Simulation summary

With DFT-LDA, we obtain for Fe2CuAlC [P4/mmm] a lowest zone-center optical phonon frequency (negative if imaginary) of 97.60 cm-1.
With rev-vdW-DF2, we obtain for SrAg2Te2 [P-3m1] a lowest zone-center optical phonon frequency (negative if imaginary) of 29.94 cm-1.
Calculations on La5Se4S [I4/mmm] with PET-OMAD-S (machine-learned potential) yield a lowest zone-center optical phonon frequency (negative if imaginary) of 19.12 cm-1.
With MACE-MPA-0 (machine-learned potential), we obtain for MgZn4S3Se2 [R3m] a lowest zone-center optical phonon frequency (negative if imaginary) of 39.69 cm-1.